Formula, Case, Theory, Remark, Result
W(110) (clean surface), "ordered monolayer of the phosphonic acid C10H6F17O3P (R-PO(OH)2 → RPO3* + H2, R = 1H,1H,2H,2H-perfluorodecyl), areal density 2.83 nm⁻², 1-molecule supercell", rev-vdW-DF2, this kind of calculation missed its lab check; such changes were mostly too negative, work function shift ΔΦ on coating -0.74 eV
hydroxylated monoclinic ZrO2(-111) with 4.5 bridging OH nm⁻², "bis(ethylcyclopentadienyl)ruthenium adsorbed on a full inhibitor layer of acetic acid (bound by AcOH + OH* → C2H3O2* + H2O; 4.5 per nm²), surface cell area 1.33 nm², p = 10 Pa", transition-state theory on HSE06-D3(BJ)//r²SCAN+rVV10, not checked against measurements; with estimated vibrations, "log10(θ) at adsorption-desorption equilibrium for the intact molecule, 250 °C, reactions ignored -5.3"
the gas-phase ion-pair formation e⁻ + CH2C≡CH → CHCCH⁺ + H⁻ + e⁻, parent molecule: propargyl radical, CCSD(T)//ωB97X-D3(BJ), not checked against measurements, "Eth (thermochemical, 0 K) 12.37 eV"
individual Mo ad-atom on Mo(110) whose topmost layer has one in four atoms replaced by Ni, -, r²SCAN+rVV10, not checked against measurements; the added element's arrangement is assumed, lowest-barrier direction's hop activation energy 1.051 eV; energy barrier for the exchange mechanism with a surface atom 1.087 eV
"aqueous conversion of [VO2(C4H4O6)(H2O)]⁻ (distorted trigonal bipyramidal, singlet, ligand bound by 1 alcohol O and 1 carboxyl O, protonated at alcohol O and carboxyl O) to [VO(C4H3O6)(OH)(H2O)]⁻ (octahedral, singlet, ligand bound by 1 alcohol O and 2 carboxyl O, protonated at alcohol O)", "balanced by liquid water; ligand, in any protonation state: L-tartrate", r²SCAN-D4/SMD//B3LYP-D4 with no outer waters, not checked against measurements, ΔG°(25 °C) 0.6 kJ/mol
the gas-phase dissociative electron attachment e⁻ + SnMe3(SiCl3) → SnMe3 + SiCl3⁻, -, r²SCAN-D4//ωB97X-D3(BJ), not checked against measurements, "Eth (thermochemical, 0 K) 0.08 eV"
a-HfO2 with a surface OH coverage of 6.7 per nm², "inhibitor layer of (tert-butyl)(dimethylamino)dimethylsilane (bound by SiMe2(tBu)(NMe2) + H* → SiC6H15* + C2H7N), supercell area of 1.19 nm²", rev-vdW-DF2//r²SCAN+rVV10, r2SCAN+rVV10 missed its lab check on layers' densities and losses; one patch of a glass that a learned potential made; this layer may not form, coverage-dependent reaction energy per added molecule (0 to 0.8 molecules per nm²) -0.94 eV; coverage-dependent reaction energy per added molecule (0.8 to 1.7 molecules per nm²) -1.07 eV; coverage-dependent reaction energy per added molecule (1.7 to 2.5 molecules per nm²) 0.27 eV
(0001) plane of graphite, "one impact of a neutral 14 eV Ar atom, angle to normal: 60°, impact parameters: 1.62 Å and 0.99 Å (two top-layer C atoms), slab temperature: 0 K, depth origin: topmost host atom, positive downward", r²SCAN molecular dynamics, "one trajectory, not a mean", projectile depth in the 1.3 fs snapshot -3.42 angstrom; projectile depth in the 9.2 fs snapshot -3.10 angstrom; projectile depth in the 17.1 fs snapshot -2.77 angstrom; projectile depth in the 25.1 fs snapshot -2.46 angstrom; projectile depth in the 33.3 fs snapshot -2.19 angstrom; projectile depth in the 42 fs snapshot -1.99 angstrom